Calculated properties

Calculations on a neutral Ge-on-Sn antisite in Hf2SnGeO8 [Cmm2] (48-atom cell, from the pure elements) with r²SCAN yield a defect formation enthalpy ΔH_f of 0.64 eV.
Calculations on a (010) film of RuPdO4 (about 10 Å thick ({110} on the underlying tetragonal axes), with C for the outermost O) with r²SCAN yield a workfunction of 5.72 eV.
Calculations on La4Au6CuAgAl8 [I-42m] with r²SCAN yield a density of 8.570 g/cm³, an average nearest-neighbour interatomic distance of 2.705 Å, a unit cell dimension a of 6.276 Å, a lattice parameter c of 20.90 Å, an average distance d_avg from Ag to the 4 nearest atoms of 2.686 Å and an average distance d_avg from Cu to the 4 nearest atoms of 2.477 Å.
Calculations on D019 WIr3 with r²SCAN yield a N(E) within ~0.4 eV of E_F of 0.544 states/eV per atom.
Calculations on the Ga_Pt defect in Cs2PtCl4 [P4/mmm] (1 in every 4 substituted) with MACE-MPA-0 (machine-learned potential) yield a substitutional energy of -0.49 eV.
Calculations on the (010) facet of Y2Al [Pnma] (slab thickness = 10.1 Å) with PBEsol yield a workfunction of 3.56 eV.
With PBEsol, we obtain for Ni substituting for Cr (site 1 of 2) in Cr2HfZrN4 [R3m] (1 in 8) a unit cell dimension a of 3.108 Å, a lattice parameter c of 28.93 Å, an average nearest-neighbor distance at the 6-coordinate dopant site of 2.148 Å and a relative change in volume per atom of 0.418 %.
Calculations on the Ti_Mn defect in MnNi7 [Fm-3m] (1 in every 4 substituted) with r²SCAN yield a unit cell dimension a of 7.036 Å, an average nearest-neighbor distance at the 12-coordinate dopant site of 2.494 Å and a relative change in volume per atom of 0.535 %.
With r²SCAN, we obtain for the (11-20) surface of MgCuAs [P3m1] (6.2 Å film) a valence band maximum below the vacuum level of 4.49 eV.
Calculations on Mg2PdSn2 [I4_1/amd] with sX-LDA yield a calculated bandgap energy of 0.00 eV.
With r²SCAN, we obtain for the S_As defect in CuAl3As2Se2 [P-4m2] (1 in every 8 substituted) (remark: doubtful) a cell spin magnetic moment of 0.411 μB and a maximum site-projected spin moment of 0.016 μB.
With r²SCAN, we obtain for the V_Pd^0 defect (site 4 of 5) in NbPd14Zn [P4/mmm] (supercell of 32 atoms) a N(E) within ~0.4 eV of E_F of 0.893 states/eV per atom.
Calculations on Y2FeIr4P3 [C222] with vdW-DF-cx yield a N(E) within ~0.4 eV of E_F of 0.380 states/eV per atom, a spin polarization near E_F of 3.85 % and a maximum site-projected spin moment of 2.306 μB.
Calculations on Y4InS3 [I4/mmm] with HSE06 yield a calculated bandgap energy of 0.00 eV.
With DSH, we obtain for the Te_Cu defect in CuSiO3 [Pmma] (1 in every 8 substituted) (remark: not the ground state) a calculated electronic gap between occupied and empty levels of 3.208 eV, a cell spin magnetic moment of 5 μB and a maximum site-projected spin moment of 0.889 μB.
With r2SCAN+SOC, we obtain for KZrTe2 [R3m] a N(E) within ~0.2 eV of E_F of 0.599 states/eV per atom and a mean Fermi speed of 3.739 10⁵ m/s.